At the BLYP level, orthorhombic CrPt₄Pd (Pmmm) shows a density of states within about 0.4 eV of the Fermi level of 1.280 states/eV per atom, a spin polarisation near the Fermi level of 28.69 % and a largest spin moment on one atom of 2.399 μB.
According to rVV10, trigonal Sn₄Te₅Se₃ (P3m1) has a density of states within about 0.4 eV of the Fermi level of 0.591 states/eV per atom.
At the r²SCAN level, monoclinic In₅GaP₂Bi₄ (C2) shows a density of states within about 0.4 eV of the Fermi level of 0.073 states/eV per atom.
At the DFT-LDA level, Pd6CuNiZn4 (I4/mmm) shows a density of states within about 0.4 eV of the Fermi level of 0.587 states/eV per atom.